{"formula": "Ba2VN3", "sg": "Cmce", "xc": "r2SCAN", "Pugh's ratio B/G": 2.40, "longitudinal wave velocity [km s⁻¹]": 4.76, "S-wave velocity VS [km s⁻¹]": 2.47, "average sound velocity [km s⁻¹]": 2.76, "θD [K]": 311, "κ_min [W m⁻¹ K⁻¹]": 0.77}
{"formula": "V6SnAs", "sg": "Pm-3", "xc": "r2SCAN", "remark": "metallic, and in good metals electrons carry most of the heat", "Pugh's ratio B/G": 2.09, "longitudinal wave velocity [km s⁻¹]": 6.47, "S-wave velocity VS [km s⁻¹]": 3.50, "average sound velocity [km s⁻¹]": 3.90, "θD [K]": 482, "κ_min [W m⁻¹ K⁻¹]": 1.3}
{"formula": "tetragonal Sr2ScPd3Sb4", "sg": "P-4m2", "xc": "r2SCAN", "remark": "metallic, and in good metals electrons carry most of the heat", "Pugh's ratio B/G": 3.41, "longitudinal wave velocity [km s⁻¹]": 3.86, "S-wave velocity VS [km s⁻¹]": 1.77, "average sound velocity [km s⁻¹]": 2.00, "θD [K]": 205, "κ_min [W m⁻¹ K⁻¹]": 0.49}
{"formula": "tetragonal TbRuAsO", "sg": "P4/nmm", "xc": "r2SCAN", "remark": "metallic, and in good metals electrons carry most of the heat", "Pugh's ratio B/G": 2.19, "longitudinal wave velocity [km s⁻¹]": 4.59, "S-wave velocity VS [km s⁻¹]": 2.45, "average sound velocity [km s⁻¹]": 2.73, "θD [K]": 320, "κ_min [W m⁻¹ K⁻¹]": 0.82}
{"formula": "orthorhombic TaCoB2", "sg": "Pnma", "xc": "r2SCAN", "remark": "metallic, and in good metals electrons carry most of the heat", "Pugh's ratio B/G": 1.62, "longitudinal wave velocity [km s⁻¹]": 7.04, "S-wave velocity VS [km s⁻¹]": 4.09, "average sound velocity [km s⁻¹]": 4.54, "θD [K]": 641, "κ_min [W m⁻¹ K⁻¹]": 1.9}
{"formula": "tetragonal La2YInO", "sg": "P4/mmm", "xc": "r2SCAN+rVV10", "remark": "metallic, and in good metals electrons carry most of the heat", "Pugh's ratio B/G": 1.82, "longitudinal wave velocity [km s⁻¹]": 4.42, "S-wave velocity VS [km s⁻¹]": 2.49, "average sound velocity [km s⁻¹]": 2.77, "θD [K]": 283, "κ_min [W m⁻¹ K⁻¹]": 0.62}
{"formula": "cubic HoPdBi", "sg": "F-43m", "xc": "r2SCAN", "Pugh's ratio B/G": 2.09, "longitudinal wave velocity [km s⁻¹]": 3.68, "S-wave velocity VS [km s⁻¹]": 1.99, "average sound velocity [km s⁻¹]": 2.22, "θD [K]": 228, "κ_min [W m⁻¹ K⁻¹]": 0.50}
{"formula": "hexagonal Co2Ta9Se6", "sg": "P-62m", "xc": "r2SCAN", "remark": "metallic, and in good metals electrons carry most of the heat", "Pugh's ratio B/G": 2.08, "longitudinal wave velocity [km s⁻¹]": 4.11, "S-wave velocity VS [km s⁻¹]": 2.22, "average sound velocity [km s⁻¹]": 2.48, "θD [K]": 277, "κ_min [W m⁻¹ K⁻¹]": 0.67}
{"formula": "tetragonal SrIrSn3", "sg": "I4mm", "xc": "r2SCAN", "remark": "metallic, and in good metals electrons carry most of the heat", "Pugh's ratio B/G": 2.67, "longitudinal wave velocity [km s⁻¹]": 3.72, "S-wave velocity VS [km s⁻¹]": 1.86, "average sound velocity [km s⁻¹]": 2.09, "θD [K]": 210, "κ_min [W m⁻¹ K⁻¹]": 0.47}
{"formula": "La2Rh6P", "sg": "Fm-3m", "xc": "r2SCAN", "remark": "metallic, and in good metals electrons carry most of the heat", "Pugh's ratio B/G": 4.20, "longitudinal wave velocity [km s⁻¹]": 4.58, "S-wave velocity VS [km s⁻¹]": 1.95, "average sound velocity [km s⁻¹]": 2.20, "θD [K]": 254, "κ_min [W m⁻¹ K⁻¹]": 0.71}
{"formula": "triclinic Mn5OF11", "sg": "P1", "xc": "r2SCAN+U", "Pugh's ratio B/G": 1.40, "longitudinal wave velocity [km s⁻¹]": 4.08, "S-wave velocity VS [km s⁻¹]": 2.46, "average sound velocity [km s⁻¹]": 2.72, "θD [K]": 342, "κ_min [W m⁻¹ K⁻¹]": 0.89}
{"formula": "Cu3Au-type Pt3Sn", "xc": "r2SCAN", "remark": "metallic, and in good metals electrons carry most of the heat", "Pugh's ratio B/G": 3.45, "longitudinal wave velocity [km s⁻¹]": 4.14, "S-wave velocity VS [km s⁻¹]": 1.89, "average sound velocity [km s⁻¹]": 2.13, "θD [K]": 251, "κ_min [W m⁻¹ K⁻¹]": 0.69}
{"formula": "Gd3SiI3", "sg": "I4132", "xc": "r2SCAN+rVV10", "remark": "metallic, and in good metals electrons carry most of the heat", "Pugh's ratio B/G": 1.49, "longitudinal wave velocity [km s⁻¹]": 3.26, "S-wave velocity VS [km s⁻¹]": 1.94, "average sound velocity [km s⁻¹]": 2.15, "θD [K]": 202, "κ_min [W m⁻¹ K⁻¹]": 0.40}
{"formula": "triclinic YTa3O9", "sg": "P1", "xc": "r2SCAN", "Pugh's ratio B/G": 2.15, "longitudinal wave velocity [km s⁻¹]": 6.06, "S-wave velocity VS [km s⁻¹]": 3.25, "average sound velocity [km s⁻¹]": 3.63, "θD [K]": 453, "κ_min [W m⁻¹ K⁻¹]": 1.2}
{"formula": "orthorhombic La2PtCu3", "sg": "Pmm2", "xc": "r2SCAN", "remark": "metallic, and in good metals electrons carry most of the heat", "Pugh's ratio B/G": 5.54, "longitudinal wave velocity [km s⁻¹]": 3.45, "S-wave velocity VS [km s⁻¹]": 1.32, "average sound velocity [km s⁻¹]": 1.49, "θD [K]": 161, "κ_min [W m⁻¹ K⁻¹]": 0.44}
{"formula": "rhombohedral Ba2PdCuAl6", "sg": "R-3m", "xc": "r2SCAN", "remark": "metallic, and in good metals electrons carry most of the heat", "Pugh's ratio B/G": 1.56, "longitudinal wave velocity [km s⁻¹]": 5.14, "S-wave velocity VS [km s⁻¹]": 3.02, "average sound velocity [km s⁻¹]": 3.35, "θD [K]": 352, "κ_min [W m⁻¹ K⁻¹]": 0.78}
{"formula": "hexagonal Ni7Ge", "sg": "P-6m2", "xc": "r2SCAN", "remark": "metallic, and in good metals electrons carry most of the heat", "Pugh's ratio B/G": 2.61, "longitudinal wave velocity [km s⁻¹]": 5.82, "S-wave velocity VS [km s⁻¹]": 2.93, "average sound velocity [km s⁻¹]": 3.29, "θD [K]": 443, "κ_min [W m⁻¹ K⁻¹]": 1.3}
{"formula": "monoclinic C4H6N4", "sg": "C2/c", "xc": "r2SCAN+rVV10", "Pugh's ratio B/G": 3.38, "longitudinal wave velocity [km s⁻¹]": 3.89, "S-wave velocity VS [km s⁻¹]": 1.79, "average sound velocity [km s⁻¹]": 2.02, "θD [K]": 296, "κ_min [W m⁻¹ K⁻¹]": 1.0}
{"formula": "tetragonal ZrPd6Sn", "sg": "P4/mmm", "xc": "r2SCAN", "remark": "metallic, and in good metals electrons carry most of the heat", "Pugh's ratio B/G": 2.38, "longitudinal wave velocity [km s⁻¹]": 4.97, "S-wave velocity VS [km s⁻¹]": 2.58, "average sound velocity [km s⁻¹]": 2.89, "θD [K]": 341, "κ_min [W m⁻¹ K⁻¹]": 0.89}
{"formula": "Sc3InAl2", "sg": "P4/mmm", "xc": "r2SCAN", "remark": "metallic, and in good metals electrons carry most of the heat", "Pugh's ratio B/G": 1.56, "longitudinal wave velocity [km s⁻¹]": 5.92, "S-wave velocity VS [km s⁻¹]": 3.48, "average sound velocity [km s⁻¹]": 3.86, "θD [K]": 421, "κ_min [W m⁻¹ K⁻¹]": 0.96}
{"formula": "tetragonal Ti10PdSb5", "sg": "I422", "xc": "r2SCAN", "remark": "metallic, and in good metals electrons carry most of the heat", "Pugh's ratio B/G": 1.95, "longitudinal wave velocity [km s⁻¹]": 5.68, "S-wave velocity VS [km s⁻¹]": 3.13, "average sound velocity [km s⁻¹]": 3.49, "θD [K]": 396, "κ_min [W m⁻¹ K⁻¹]": 0.96}
{"formula": "Ti2Ni2In", "sg": "P42/mnm", "xc": "r2SCAN", "remark": "metallic, and in good metals electrons carry most of the heat", "Pugh's ratio B/G": 2.36, "longitudinal wave velocity [km s⁻¹]": 5.64, "S-wave velocity VS [km s⁻¹]": 2.93, "average sound velocity [km s⁻¹]": 3.28, "θD [K]": 399, "κ_min [W m⁻¹ K⁻¹]": 1.1}
{"formula": "TiTaIr2", "sg": "P4/mmm", "xc": "r2SCAN", "remark": "metallic, and in good metals electrons carry most of the heat", "Pugh's ratio B/G": 2.46, "longitudinal wave velocity [km s⁻¹]": 5.04, "S-wave velocity VS [km s⁻¹]": 2.59, "average sound velocity [km s⁻¹]": 2.90, "θD [K]": 347, "κ_min [W m⁻¹ K⁻¹]": 0.92}
{"formula": "BaCr(BO3)2", "sg": "P-1", "xc": "r2SCAN+U", "Pugh's ratio B/G": 2.50, "longitudinal wave velocity [km s⁻¹]": 6.08, "S-wave velocity VS [km s⁻¹]": 3.10, "average sound velocity [km s⁻¹]": 3.48, "θD [K]": 454, "κ_min [W m⁻¹ K⁻¹]": 1.3}
{"formula": "Ba2ZnSnS5", "sg": "Cmc21", "xc": "r2SCAN+rVV10", "Pugh's ratio B/G": 2.01, "longitudinal wave velocity [km s⁻¹]": 4.10, "S-wave velocity VS [km s⁻¹]": 2.24, "average sound velocity [km s⁻¹]": 2.50, "θD [K]": 254, "κ_min [W m⁻¹ K⁻¹]": 0.56}
{"formula": "tetragonal Ag2AuSb", "sg": "P4/mmm", "xc": "r2SCAN", "remark": "metallic, and in good metals electrons carry most of the heat", "Pugh's ratio B/G": 5.90, "longitudinal wave velocity [km s⁻¹]": 3.23, "S-wave velocity VS [km s⁻¹]": 1.20, "average sound velocity [km s⁻¹]": 1.36, "θD [K]": 151, "κ_min [W m⁻¹ K⁻¹]": 0.44}
{"formula": "monoclinic Rb2Mg(SO4)2·6H2O", "sg": "P2_1/c", "xc": "r2SCAN", "Pugh's ratio B/G": 2.64, "longitudinal wave velocity [km s⁻¹]": 4.07, "S-wave velocity VS [km s⁻¹]": 2.04, "average sound velocity [km s⁻¹]": 2.29, "θD [K]": 306, "κ_min [W m⁻¹ K⁻¹]": 0.92}
{"formula": "trigonal Y3Ga5HfO14", "sg": "P321", "xc": "r2SCAN", "Pugh's ratio B/G": 4.07, "longitudinal wave velocity [km s⁻¹]": 5.70, "S-wave velocity VS [km s⁻¹]": 2.45, "average sound velocity [km s⁻¹]": 2.77, "θD [K]": 357, "κ_min [W m⁻¹ K⁻¹]": 1.1}
{"formula": "orthorhombic Ag6AuZn5", "sg": "Immm", "xc": "r2SCAN", "remark": "metallic, and in good metals electrons carry most of the heat", "Pugh's ratio B/G": 4.52, "longitudinal wave velocity [km s⁻¹]": 3.73, "S-wave velocity VS [km s⁻¹]": 1.54, "average sound velocity [km s⁻¹]": 1.75, "θD [K]": 207, "κ_min [W m⁻¹ K⁻¹]": 0.60}
{"formula": "tetragonal Ca3ZnIn12", "sg": "P4/mmm", "xc": "r2SCAN", "remark": "metallic, and in good metals electrons carry most of the heat", "Pugh's ratio B/G": 2.69, "longitudinal wave velocity [km s⁻¹]": 3.13, "S-wave velocity VS [km s⁻¹]": 1.56, "average sound velocity [km s⁻¹]": 1.75, "θD [K]": 178, "κ_min [W m⁻¹ K⁻¹]": 0.40}
{"formula": "orthorhombic LaPdCd2", "sg": "Cmcm", "xc": "r2SCAN", "remark": "metallic, and in good metals electrons carry most of the heat", "Pugh's ratio B/G": 2.70, "longitudinal wave velocity [km s⁻¹]": 3.66, "S-wave velocity VS [km s⁻¹]": 1.82, "average sound velocity [km s⁻¹]": 2.04, "θD [K]": 213, "κ_min [W m⁻¹ K⁻¹]": 0.50}
{"formula": "monoclinic Sr3Hf2ZrAs6", "sg": "C2/m", "xc": "r2SCAN", "remark": "metallic, and in good metals electrons carry most of the heat", "Pugh's ratio B/G": 1.49, "longitudinal wave velocity [km s⁻¹]": 4.64, "S-wave velocity VS [km s⁻¹]": 2.76, "average sound velocity [km s⁻¹]": 3.06, "θD [K]": 313, "κ_min [W m⁻¹ K⁻¹]": 0.67}